Compound	Symmetry	System	Method	Remark	Result
C14H8S2	P21/c	-	rVV10	-	bulk modulus K 14 GPa
C5H4N2S2	P21/m	-	HSE06+D3(BJ)	doubtful: it includes the strain energy of another functional's geometry	E_f 0.06 eV per atom
Be3Hg3SeTe5	P3m1	+2% [0001] uniaxial strain, lateral dimensions fixed	r²SCAN	-	average nearest-neighbor distance ⟨dNN⟩ 2.546 angstrom; shortest center-to-vertex distance in the Se coordination polyhedron 2.232 angstrom; maximum first-shell Se–neighbour separation r_max 2.232 angstrom
SrNb2O6	P-31m	-2.4% equibiaxial strain in (0001), other strain components zero	r²SCAN	doubtful: two programs disagree under PBEsol	strain energy per atom 21.18 meV per atom
CrTe5	Cmcm	-	HSE06	doubtful: it includes the strain energy of another functional's geometry	E_f -0.02 eV per atom
Au3Li7	C2/m	-	PBEsol	-	lowest Γ-point phonon frequency excluding acoustic modes (imaginary reported as negative) 33.24 cm-1
MoSnTe4	Cmc21	-	PBEsol+DMFT	-	maximum dynamically screened moment of a d shell in the paramagnetic state 0.834 Bohr magnetons; largest instantaneous d-shell moment m_inst 1.911 Bohr magnetons
C3H9ClSn	P21/m	-	vdW-DF-cx	doubtful	CBM effective mass 0.66 m_e